r²SCAN+D4 gives titanium nitride fluoride [R$\bar{3}$m, No. 166] an atomic volume of 13.3 A^3/atom.